Computed values

slab model of the monoclinic Hf$_{0.5}$Zr$_{0.5}$O$_{2}$ (001) surface (P21/c, free-standing, 6 cation layers), 4 H$_{2}$O adsorbed on each side of the slab per 27 Å² cell, alternating Hf and Zr cation planes / r2SCAN+rVV10 (remark: not checked against measurements) / surface excess stress parallel to the cell edge of length 5.11 Å (positive values indicate tension) -0.49 N/m / surface stress f$_{⊥}$ (perpendicular to the 5.11 Å cell edge, positive for tension) 0.32 N/m / absolute value of the shear surface stress τ$_{xy}$ with x parallel to the 5.11 Å lattice vector 0.15 N/m